Computed values

Compound; System; Method; Remark; Result
Nb(110) + 4.9 Cl nm⁻² (terrace); etch step *NbOCl + *Cl → NbOCl2(g) (the Nb is an adatom, and takes Cl from the terrace), periodic surface cell, 1.23 nm² in area; r2SCAN+rVV10; the open-shell product is less sure; zero-point correction to the reaction energy to the separated products -0.05 eV
α-cristobalite SiO2(101) with 4.9 single silanols per nm²; reaction O-H* + HfCp(NMe2)3 → O-Hf(NMe2)3* + CpH (first ligand exchange), 1.63 nm² cell; r2SCAN+rVV10; other bonds change too; zero-point energy correction to the reaction energy from the separated reactants to the separated products -0.06 eV
monolayer MoS2, with one top S in 16 missing; etch step NF3(g) → F (on 2 Mo) + NF2 (near the surface, with no covalent bond to it) (NF3 breaking its N-F bond), simulation box with 1.40 nm² in-plane area; r2SCAN+rVV10; the path was followed in a higher electronic state; ΔZPE of reaction, from isolated reactants to product -0.03 eV
Si(001) 2×1 surface with the first layer replaced by Ge, without co-adsorbates; "reaction SiHCl* → SiH* + Cl* (decomposition of an adsorbed fragment; the group's Cl moves to a surface Ge atom that is three or more bonds from its site) bridging neighbouring atoms of two dimers in one row (Ge and Ge), slab model with a 2.36 nm² lateral cell"; r2SCAN+rVV10; "a state with two lone dangling bonds may have a lower, spin-polarized form; the initial surface has a lower form"; zero-point vibrational contribution to the energy of reaction -0.02 eV
Si(111) surface with F termination; reaction H(g) + F* → HF(g) (abstraction by a radical) at a surface Si atom, slab model with a 1.15 nm² lateral cell; r2SCAN+rVV10; -; zero-point energy correction to the reaction energy from the separated reactants to the separated products 0.18 eV
Ti(0001) + 5.1 Cl nm⁻² (terrace); etch step *TiCl2 + *Cl → TiCl3(g) (the Ti is an adatom, and takes Cl from the terrace), periodic surface cell, 1.19 nm² in area; r2SCAN+rVV10; "r2SCAN+rVV10's magnetism here may be an artefact; the open-shell product is less sure"; zero-point correction to the reaction energy to the separated products -0.05 eV
hydrogenated amorphous silicon carbonitride (a-SiCN:H, 39 at.% H, Si36N22C28H54 cell); reaction Si-H + H2 → Si-H + H2 of one molecule with one Si-H bond, local environment of one typical 1.5 Å bond: 1 H, 1 N and 2 C around the attacked Si, 1 Si on the leaving H; r2SCAN+rVV10; "the glass is a bond-switching model; an exchange, so it measures only a rearrangement of the glass"; change in zero-point energy on reaction, from the free gas and the empty glass to the reacted glass and the free by-product 0.00 eV
amorphous HfO2 surface bearing 6.7 OH groups per nm²; reaction O-H* + ZrCp(NMe2)3 → O-Zr(C5H5)(NMe2)2* + HNMe2 (first ligand exchange), slab model with a 1.19 nm² lateral cell; r2SCAN+rVV10; "one patch of a glass that a learned potential made; other bonds change too"; zero-point energy correction to the reaction energy from the separated reactants to the separated products 0.03 eV
GaN(0001) surface with spectator H adatoms away from the reaction site; "reaction In(CH3)3(g) + NH2* → NH(In(CH3)2)* + CH4(g) (exchange with a surface group; the two bonds swap partners) at a surface Ga atom, θ_H = 0.75 ML, neighbouring Ga site occupied by H, cell area 1.05 nm²"; r2SCAN+rVV10; the surface rearranged as it relaxed; zero-point energy correction to the reaction energy from the separated reactants to the separated products -0.05 eV
otherwise H-terminated 4H-SiC(000-1) with bilayer steps; "reaction Si2H6(g) → SiH3* + SiH3* (dissociative adsorption; SiH3 goes to the C atom and SiH3 to the Si atom) at an atom of a step's edge and a top atom bonded to it (bare Si and bare C), slab model with a 2.62 nm² lateral cell"; r2SCAN+rVV10; "other bonds change too; the product isn't quite the equation's"; ΔZPE of reaction (separated reactants → product) 0.06 eV
In2O3 in non-crystalline form; reaction In-O + HF → In-F + H-O of one molecule with one In-O bond, reaction at one typical 2.3 Å bond, where the attacked In has 7 O ligands and the departing O binds 4 In at 99°, 107° and 121° to that bond; r2SCAN+rVV10; "a learned potential made the glass; other bonds change too; the molecule falls apart with no barrier"; ZPE correction to the reaction energy (from the gas-phase molecule and pristine glass) 0.10 eV
bare Mo(110); reaction MoOCl4 → MoOCl3* + Cl* (dissociative adsorption), 1.12 nm² cell; r2SCAN+rVV10; -; ΔZPE of reaction (separated reactants → product) 0.00 eV
clean Si(001)-(2×1) under +1.5% biaxial strain; reaction S (adatom) + Si (top layer) → S (top layer) + Si (adatom) (an adatom's exchange into the top layer), slab model with a 2.44 nm² lateral cell; r2SCAN+rVV10; "a bare dimer is flat rather than buckled in some state; on this stretched face a flat dimer may be lower"; zero-point vibrational contribution to the energy of reaction -0.04 eV
Al2O3 in non-crystalline form; reaction Al-O + HBr → Al-Br + H-O of one molecule with one Al-O bond, reaction at one typical 1.91 Å bond, where the attacked Al has 5 O ligands and the departing O binds 4 Al at 91°, 92° and 156° to that bond; r2SCAN+rVV10; "a learned potential made the glass; other bonds change too; the molecule falls apart with no barrier; the attacked bond doesn't fully break"; ZPE correction to the reaction energy (from the gas-phase molecule and pristine glass) 0.16 eV
β-phase Si3N4(0001) with mixed surface termination, 6.0 NH2 plus 6.0 NH per nm²; etch step (*N)2(*NH)SiF + ClF3(g) → (*N)2SiF2 + *NH(ClF2) (ClF3 breaking the Si-N back bond (to *NH)), periodic surface cell, 1.50 nm² in area; r2SCAN+rVV10; -; ΔZPE of reaction (separated reactants → product) 0.02 eV
Pt(111) + 0.9 F nm⁻² (terrace); etch step *PtF2 + *F → PtF3(g) (the Pt is an adatom, and takes F from the terrace), periodic surface cell, 1.07 nm² in area; r2SCAN+rVV10; "its electronic state is in doubt; the open-shell product is less sure"; zero-point correction to the reaction energy to the separated products -0.02 eV
AlN(0001)-2×2, N adatom structure, H-covered; reaction NH2(g) + H* → NH3(g) (abstraction by a radical) at a surface N adatom, slab model with a 1.00 nm² lateral cell; r2SCAN+rVV10; -; zero-point energy correction to the reaction energy from the separated reactants to the separated products 0.10 eV
α-AlF3(01-12) with a single AlF3 ad-unit; "ligand transfer F* + BCl3 → Cl* + BFCl2, which hands Cl to the added Al atom (originally bonded to 5 F; already with 2 Cl in place of as many F), periodic surface cell, 1.92 nm² in area"; r2SCAN+rVV10; "other bonds change too; the product has a lower form"; zero-point energy correction to the reaction energy, from separated reactants to separated products 0.00 eV
hydroxylated bixbyite Y2O3(111) with 3.1 bridging OH/nm²; reaction OH* + aniline → NHPh* + H2O (surface group's replacement), slab model with a 1.94 nm² lateral cell; r2SCAN+rVV10; the product isn't quite the equation's; zero-point energy correction to the reaction energy from the separated reactants to the separated products -0.08 eV
otherwise H-covered diamond(001)-2×1; reaction Cl* + H* → HCl(g) (recombinative desorption) at the two atoms of one dimer (C-Cl and C-H), slab model with a 1.01 nm² lateral cell; r2SCAN+rVV10; -; zero-point energy correction to the reaction energy to the separated products -0.19 eV
Si2N2O in non-crystalline form; reaction Si-O + HF → Si-F + H-O of one molecule with one Si-O bond, scission of one 1.62 Å bond chosen for its low-lying transition state, with 2 O and 2 N around the attacked silicon and 2 Si subtending 94° at the leaving oxygen; r2SCAN+rVV10; "a learned potential made the glass; other bonds change too; the molecule splits at another bond first; the attacked bond doesn't fully break"; ZPE correction to the reaction energy (from the gas-phase molecule and pristine glass) 0.11 eV
otherwise H-terminated Ge(001)-(2×1); "reaction SiH3* + H* → SiH2* + H2(g) (elimination from an adsorbed fragment; the group's H leaves with the other site's H) at the two atoms of one dimer (Ge-SiH3 and Ge-H), slab model with a 2.56 nm² lateral cell"; r2SCAN+rVV10; "a structure isn't fully relaxed; the path's product lies well above the lowest"; zero-point energy correction to the reaction energy to the separated products -0.19 eV
clean W(110); reaction SiHMe3 → SiMe3* + H* (dissociative adsorption), slab model with a 1.13 nm² lateral cell; r2SCAN+rVV10; -; ΔZPE of reaction (separated reactants → product) -0.04 eV
ZrO2 in non-crystalline form; reaction Zr-O + HCl → Zr-Cl + H-O of one molecule with one Zr-O bond, one bond chosen as representative, 2.18 Å long, coordination 7 O at the attacked Zr and 3 Zr at the leaving O, angles to the bond at that O 102° and 103°; r2SCAN+rVV10; "a learned potential made the glass; other bonds change too; the molecule splits at another bond first; the attacked bond doesn't fully break"; ZPE correction to the reaction energy (from the gas-phase molecule and pristine glass) 0.16 eV